Ta5Cu in C2/m, (110) surface, 12.8 Å film
functional: SevenNet-l3i5 (machine-learned potential)
E_surf: 2.33 J/m^2